Simulation summary

With the RPA on a reaction (on r²SCAN's orbitals), we obtain for Cs2PdH6 [Fm-3m] (reaction: release_H2) an energy required to liberate one H2 molecule at the RPA level of -0.13 eV per molecule.

Calculations on CaCu2Sn2 [C2/m] with DFT (r2SCAN) yield a computed VBM–CBM gap of 0.00 eV.